compound & space group & system & functional & remark & result \\
\hline
CdGa4As4S & R3m & Cd vacancy & r²SCAN with HSE06 band edges & further charges may be stable & double acceptor level (-1/-2) above E_v 0.49 eV; double acceptor level (-1/-2) below E_c 0.75 eV \\
corundum (Al2O3) & - & Fe interstitial defect & HSE06 hybrid DFT & - & transition level (+4/+3) above E_v 0.00 eV; transition level (+4/+3) below E_c 8.09 eV; triple donor level (+3/+2) above E_v 1.77 eV; triple donor level (+3/+2) below E_c 6.33 eV; double donor level (+2/+1) above E_v 4.64 eV; double donor level (+2/+1) below E_c 3.46 eV \\
Sr3BiN & Pm-3m & Bi antisite on the N site & r²SCAN+rVV10 with HSE06 band edges & - & donor level (+1/0) above E_v 0.17 eV; donor level (+1/0) below E_c 0.75 eV \\
AgCdInS3 & Cm & In vacancy & HSE06 hybrid DFT & further charges may be stable & transition level (+1/-1) above E_v 0.70 eV; transition level (+1/-1) below E_c 0.55 eV \\
BaTi2O5 & Pnma & vacancy on the O sublattice, 4c position, (x, y, z) = (0.27, 0.25, 0.72) & r²SCAN with HSE06 band edges & further charges may be stable & double donor level (+2/+1) above E_v 3.72 eV; double donor level (+2/+1) below E_c 0.82 eV \\
HfZrO4 & Pc & Y-on-Zr substitution next to a Ga-on-Hf substitution, atomically ordered alloy & PBE0 & the host may rearrange around Ga_Hf–Y_Zr(+2); the host may rearrange around Ga_Hf–Y_Zr(+1) & double donor level (+2/+1) above E_v 0.78 eV \\
TiO(SO4) & Pnma & vacancy on the O sublattice, 4a (0, 0, 0) & HSE06 hybrid DFT & further charges may be stable; The perfect crystal gains by a distortion that a defect or a carrier set off in another calculation, so it is probably unstable at 0 K, and these numbers are for the undistorted form & double donor level (+2/+1) above E_v 2.81 eV; double donor level (+2/+1) below E_c 0.90 eV \\
CaAl2Si2-type BaCd2As2 & - & vacancy on the As sublattice & HSE06 hybrid DFT & further charges may be stable & donor level (+1/0) above E_v 0.98 eV; donor level (+1/0) below E_c 0.00 eV \\
InGa3N4 & P3m1 & Si-on-Ga substitution, 1b site (1/3, 2/3, 0.74) & DD-RSH-CAM & - & donor level (+1/0) above E_v 2.07 eV; donor level (+1/0) below E_c 0.02 eV \\
K3B6O10Br & R3m & native Br interstitial & HSE06 hybrid DFT & - & donor level (+1/0) above E_v 2.06 eV; donor level (+1/0) below E_c 4.59 eV; acceptor level (0/-1) above E_v 2.91 eV; acceptor level (0/-1) below E_c 3.74 eV \\
monoclinic ZrO2 & P21/c & Ta-on-Zr substitution next to a Cl-on-O substitution & r2SCAN meta-GGA & - & transition level (+4/+2) above E_v -0.32 eV; double donor level (+2/+1) above E_v 3.40 eV; donor level (+1/0) above E_v 3.77 eV; transition level (0/-2) above E_v 4.27 eV \\
Sr2GaAlSe5 & Cmc21 & F on Se's site, site 4a at 0 0.28 0.02 & HSE06 hybrid DFT & - & donor level (+1/0) above E_v 2.24 eV; donor level (+1/0) below E_c 0.03 eV \\
MgP2 & P43212 & Ge-on-P substitution, at (0.2, 0.72, 0.44) on the 8b Wyckoff position & DD-RSH-CAM & - & donor level (+1/0) above E_v 0.60 eV; donor level (+1/0) below E_c 1.82 eV; acceptor level (0/-1) above E_v 1.35 eV; acceptor level (0/-1) below E_c 1.07 eV \\
BaZrN2 & P4/nmm & H interstitial defect & HSE06 hybrid DFT & further charges may be stable & transition level (+1/-1) above E_v 1.99 eV; transition level (+1/-1) below E_c 0.08 eV \\
Al2Mo3O12 & Pbcn & C on O's site, site 8d at 0.02 0.18 0.42 & HSE06 hybrid DFT & further charges may be stable & transition level (+4/+3) above E_v 0.77 eV; transition level (+4/+3) below E_c 4.51 eV; triple donor level (+3/+2) above E_v 1.79 eV; triple donor level (+3/+2) below E_c 3.50 eV; double donor level (+2/+1) above E_v 2.08 eV; double donor level (+2/+1) below E_c 3.20 eV \\
AgCd2InS4 & I-42m & Sn on In's site & HSE06 hybrid DFT & further charges may be stable & donor level (+1/0) above E_v 1.74 eV; donor level (+1/0) below E_c 0.03 eV \\